DFT results

| formula | symmetry | functional | result |
|---|---|---|---|
| Cu2OSe | Cmcm | r2SCAN | ρ × λ (worst axis) 29.2 ×10⁻¹⁶ Ω m² |
| Fr2RbAsF6 | Fm-3m | r2SCAN | number of electrons in occupied 2p states per F atom 5.7; occupied F 2p band center relative to the valence band maximum -3.54 eV |
| PaTe2Br2 | C2/m | r²SCAN+rVV10 | EF-referenced center of mass of the occupied Te 5p partial DOS -2.69 eV; number of electrons in occupied 4p states per Br atom 5.2; EF-referenced center of mass of the occupied Br 4p partial DOS -4.15 eV |
| LaMgAu4In2 | R-3m | r2SCAN | volume-specific absorption cross-section σ_abs/V of a small sphere in H₂O (400–700 nm) 18 μm²/μm³; volume-specific absorption cross-section σ_abs/V of a small sphere in H₂O (700–1350 nm) 3.4 μm²/μm³ |